| formula | system | method | remark | result |
|---|---|---|---|---|
| α-cristobalite SiO2(101) with an F coverage of 4.9 nm⁻² | ligand transfer F* + CH3COOH → CH3COO* + HF, which hands CH3COO to a top Si atom (originally bonded to 3 O and 1 F), 1.63 nm² supercell | ωB97M-V//r2SCAN+rVV10 with a CCSD(T) cluster correction | r2SCAN+rVV10 missed its lab check on barriers | activation energy from the adsorbed state 1.14 eV; transition-state energy relative to the separated reactants 0.62 eV; reverse barrier from the adsorbed products 0.66 eV; effective activation energy Ea,eff (largest uphill climb from any state to a later one, desorption included) 1.14 eV |
| Si(100)-(2×1), with one H on each dimer atom | reaction Si-H* + InCl3 → Si-InCl2* + HCl (ligand exchange on a hydrogen-ended surface), 1.18 nm² cell | rev-vdW-DF2//r2SCAN+rVV10 | not checked against measurements; a higher saddle may lie on the way; other bonds change too | activation energy from the adsorbed state 0.94 eV; transition-state energy relative to the separated reactants 0.25 eV; reverse barrier from the adsorbed products 0.70 eV; maximum rise in energy from any state to a later one on the full reaction and desorption profile 0.94 eV |
| otherwise clean InN(10-10) | reaction Ga(C2H5)3(g) + NH2* → NH(Ga(C2H5)2)* + C2H6(g) (exchange with a surface group; the two bonds swap partners) at a surface In atom, a neighbouring N bears H, 1.61 nm² cell | RPBE//r2SCAN+rVV10 | not checked against measurements; a higher saddle may lie on the way; other bonds change too; the surface rearranged as it relaxed | energy barrier measured from an intermediate 2.62 eV; transition-state energy relative to the separated reactants 1.24 eV; activation energy of the reverse reaction starting from an intermediate 2.01 eV; maximum uphill energy along the full pathway through desorption, from any state to any later one 2.62 eV |
| Ge(111) capped by a monolayer of H, one on each topmost Ge | etch step (*Ge)3GeCl + HF(g) → (*Ge)2GeClF + *GeH (HF breaking the Ge-Ge back bond), 1.25 nm² supercell | rev-vdW-DF2//r2SCAN+rVV10 | r2SCAN+rVV10 missed its lab check on barriers | activation energy from the adsorbed state 2.11 eV; transition-state energy relative to the separated reactants 1.82 eV; energy barrier for the back reaction 1.24 eV |
| β-Si3N4(10-10) with surface group densities of 4.5 nm⁻² for NH2 and 4.5 nm⁻² for NH | etch step (*N)2Si(OH)2 + H2O(g) → (*N)Si(OH)3 + *NH (H2O breaking the Si-N back bond, with a neighbouring group of the surface as the proton's relay; once the site has reacted with 1 H2O), cell area 1.32 nm² | HSE06-D3(BJ)//r2SCAN+rVV10 with a ωB97M-V cluster correction | r2SCAN+rVV10 missed its lab check on barriers | activation energy from the adsorbed state 2.00 eV; transition-state energy relative to the separated reactants 1.39 eV; energy barrier for the reverse reaction 1.64 eV |
| amorphous HfOF2 | ligand transfer F* + Si(CH3)4 → CH3* + SiF(CH3)3, which hands CH3 to a top Hf atom (originally bonded to 6 F), 1.39 nm² supercell | rev-vdW-DF2//r2SCAN+rVV10 | r2SCAN+rVV10 missed its lab check on barriers; a higher saddle may lie on the way; one site of one small amorphous model; the barrier may be largely the molecule's release from another site | activation energy from the adsorbed state 1.96 eV; transition-state energy relative to the separated reactants 1.34 eV; reverse barrier from the adsorbed products 1.18 eV; effective activation energy Ea,eff (largest uphill climb from any state to a later one, desorption included) 1.96 eV |
| GaN(10-10) with NH2 and H coadsorbed on all surface Ga and N sites, respectively (one per site) | reaction N-H* + TiCl4 → N-TiCl3* + HCl (first ligand exchange), cell area 0.99 nm² | r2SCAN+rVV10 | this method missed its lab check on barriers; a higher saddle may lie on the way | activation energy from the adsorbed state 0.96 eV; transition-state energy relative to the separated reactants -0.95 eV; backward barrier from an intermediate 0.70 eV; maximum rise in energy from any state to a later one on the full reaction and desorption profile 1.23 eV |
| otherwise H-covered cubic SiC(001)-2×1 (3C polytype) | reaction CH3* + H* → CH2* + H2(g) (elimination from an adsorbed fragment; the group's H leaves with the other site's H) at the two atoms of one dimer (Si-CH3 and Si-H), 1.52 nm² supercell | r2SCAN+rVV10 | not checked against measurements; a spin crossing wasn't calculated | Ea 3.53 eV; reverse barrier from the adsorbed products 0.23 eV |